compound & symmetry & functional & remark & result \\
\hline
ordered Na$_{0.5}$Li$_{0.5}$HgI$_{3}$ & Cm & DFT-LDA & doubtful: it includes the strain energy of another functional's geometry & E$_{mix}$ (ref. NaHgI$_{3}$ and LiHgI$_{3}$, both C2/m) 2.744 meV/atom \\
Sc4Al3GaO12 & P-1 & r²SCAN & without LO-TO splitting & top zone-centre optical mode 721 cm⁻¹ \\
SrCa$_{2}$SnO (strontium calcium tin oxide) & P4/mmm & HSE & doubtful: the cell and its end members may not have kept one structure & E$_{mix}$ (ref. Ca$_{3}$SnO and Sr$_{3}$SnO, both Pm-3m) 25.28 meV/atom \\
B3N2As & I-4m2 & DFT-LDA & - & theoretical bandgap energy 0.8 eV \\